Computed values

crystal, symmetry, theory, remark, formation energy from the elements [eV per atom]
AlGaNAs, P2221, TM, doubtful: it includes the strain energy of another functional's geometry, -0.34